crystal; case; method; remark; binding energy of occupied level 1, counted from the highest, with levels of like energy grouped [eV]; binding energy of occupied level 2, counted from the highest, with levels of like energy grouped [eV]; binding energy of occupied level 3, counted from the highest, with levels of like energy grouped [eV]; binding energy of occupied level 4, counted from the highest, with levels of like energy grouped [eV]; binding energy of occupied level 5, counted from the highest, with levels of like energy grouped [eV]; binding energy of occupied level 6, counted from the highest, with levels of like energy grouped [eV]
gaseous ZnF; name: zinc monofluoride; G0W0@ωB97X-D3(BJ)//ωB97X-D3(BJ); not checked against measurements; 9.3; 13.0; 13.4; 14.1; 18.3; 34.0
gaseous Ta(NtBu)(OH); name: (tert-butylimido)(hydroxo)tantalum; G0W0@ωB97X-D3(BJ)//ωB97X-D3(BJ); "not checked against measurements; spin-contaminated"; 6.8; 9.5; 12.2; 12.3; 12.7; 13.0
gaseous SiCl3(OSiMe3); name: trichloro(trimethylsiloxy)silane; G0W0@ωB97X-D3(BJ)//ωB97X-D3(BJ); -; 11.1; 11.8; 12.0; 12.8; 13.3; 14.0
gaseous InH(NMe2); name: (dimethylamido)hydridoindium; G0W0@ωB97X-D3(BJ)//ωB97X-D3(BJ); not checked against measurements; 7.8; 8.0; 10.3; 10.9; 12.8; 12.8
gaseous AlBr2; name: aluminium dibromide; G0W0@ωB97X-D3(BJ)//ωB97X-D3(BJ); not checked against measurements; 8.8; 10.9; 11.2; 11.6; 11.8; 12.3
gaseous HfCl4; name: hafnium tetrachloride; G0W0@ωB97X-D3(BJ)//ωB97X-D3(BJ); not checked against measurements; 12.2; 12.9; 13.3; 13.6; 14.4; 25.1